Computed values

Crystal, Symmetry, Method, Cell volume per atom [Å³/atom]
monoclinic AuRhS2, P2/c, HISS, 18.3